PBE0-D3(BJ) predicts that the gas-phase reaction LaEt3 → LaEt2 + Et has a La-C distance to the leaving ligand in the reactant of 2.468 Å, a total Wiberg-Mayer bond order to the leaving ligand of 0.80, a relaxed force constant of the bond that breaks of 122 N/m, a Bader charge on the leaving ligand in the reactant of -0.60 e and an electronic dissociation energy to unrelaxed fragments of 302 kJ/mol.